| formula | symmetry | case | lab value | theory | remark | result |
|---|---|---|---|---|---|---|
| monoclinic Y3Mn2Ni7 | C2/m | cobalt at the manganese position, site fraction 1/6 | - | GGA-PBEsol | - | lattice constant a 8.607 Å; lattice constant b 4.968 Å; lattice constant c 8.495 Å; mean distance from the doped site to its 6 nearest neighbours 2.427 Å; change in volume per atom -0.632 % |
| scheelite-type zirconium orthosilicate | - | - | ZrSiO4 (amorphous): band gap = 6.0 eV | TASK | - | calculated widest gap near the Fermi level 5.448 eV; calculated gap between filled and empty levels 5.448 eV |
| monoclinic Si7C2Ge5 | C2 | neutral carbon on the germanium site (site 3 of 3), cell size N_atoms = 56 | - | r²SCAN | - | calculated widest gap near the Fermi level 0.717 eV; calculated gap between filled and empty levels 0.717 eV |
| tetragonal NiCu2In | P4/mmm | tin at the indium position, site fraction 1/8 | - | DFT-LDA | doubtful: it includes the strain energy of another functional's geometry | substitution energy -0.13 eV |
| ScHfZr6 | P-6m2 | neutral Zr vacancy (site 2 of 2), 24-atom cell | - | r²SCAN | - | mean outward shift of the defect site's first shell of neighbours 0.003 Å; largest shift of a host atom 0.080 Å |
| rhombohedral CsRbHCl(11-20) surface | R3m | 9.1 Å thin film | - | HSE | - | distance between the film's outermost nuclei 7.223 Å; shortest distance between two atoms 2.831 Å |
| monoclinic CsK3Au2Sb2 | Pm | neutral native potassium interstitial, cell size N_atoms = 32 | - | PBEsol+D3 | - | calculated widest gap near the Fermi level 0.784 eV; calculated gap between filled and empty levels 0.000 eV |
| CaMg4Pd2 | P42/mnm | (001) surface, 4.4 Å film | - | HSE | - | work function 3.33 eV |